DFT results

- the reaction CHCHCCH2O* + O* → CCHCCH2O* + OH* on Ru(10-11): harmonic transition-state theory on r2SCAN+rVV10//rev-vdW-DF2 (remark: the same calculation in rev-vdW-DF2 missed its lab check on barriers) log10 k_fwd (s⁻¹ per site, unit coverages) at 200 °C -0.5, log10 k_fwd (s⁻¹ per site, unit coverages) at 300 °C 1.9, log10 k_fwd (s⁻¹ per site, unit coverages) at 400 °C 3.6, lg(k_rev/s⁻¹) at 300 °C, site-normalised, unit coverages 4.7
- free pair of neutral iodine and xenon atoms, lowest electronic state found, classical scattering by the repulsive part of the potential, by centre-of-mass energy: scalar-relativistic MP2 (remark: not checked against measurements) MTCS at 100 eV 6.59 Å², MTCS at 300 eV 4.03 Å²
- low-density amorphous InGaZnO₄ (5.24 g/cm³), O atom (bonded to 1 In, 1 Ga and 1 Zn; 3.87 Å from the defect) at interstitial H (charge -1; as H on metal; nearest metals In at 1.8 Å, In at 2.9 Å, Zn at 3.3 Å, In at 3.4 Å and Zn at 3.5 Å): r2SCAN meta-GGA (remark: such values missed their lab check; a learned potential made the glass; usually not the lowest form at this charge) oxygen-17 quadrupolar coupling C_Q 3.54 MHz, EFG asymmetry parameter η 0.23
- hydrogen interstitial close to the amorphous Al₂O₃/amorphous InGa₃Zn₂O₈ interface, 0.6 Å into the amorphous InGa3Zn2O8 from interface 1, bonded to 1 O at charge +1, bonded to 1 Zn at charge -1: HISS (remark: one site in one model; one charge is only metastable; the same calculation in HSE06 missed its lab check) (+1/0) charge transition level above the a-InGa₃Zn₂O₈ VBM 6.17 eV
- gas-phase dissociative ionization e⁻ + GaCl3(PMe3) → GaCl3 + PMe3⁺ + 2 e⁻: PBE0-D3(BJ)//ωB97X-D3(BJ) (remark: not checked against measurements) reaction threshold energy from thermochemistry at 0 K 9.23 eV
- the gas-phase dissociation VO(OiPr) → VO + OiPr: r2SCAN-D4//ωB97X-D3(BJ) (remark: not checked against measurements) BDE at 0 K 3.78 eV
- Zn vacancy with extra H near the interface of a-Al₂O₃ deposited on a-InGaZn₄O₇, 2.4 Å into the amorphous InGaZn4O7 from interface 1: HISS (remark: one site in one model; a metastable level in HSE06; the same calculation in HSE06 missed its lab check) (+1/0) charge transition level above the a-InGaZn₄O₇ VBM 1.56 eV, (0/-1) charge transition level above the a-InGaZn₄O₇ VBM 1.43 eV
- rock-salt YTe (Fm-3m), r2SCAN structure: LAK + Boltzmann transport with a constant relaxation time (remark: the same calculation in r2SCAN missed its lab check on Hall coefficients for a constant mean free path; without dispersion, so weakly bound layers or chains may lie too far apart; the lattice has imaginary phonons at 295 K in one or more functionals) weak-field ordinary Hall coefficient at 295 K -2.86 ×10⁻¹⁰ m³/C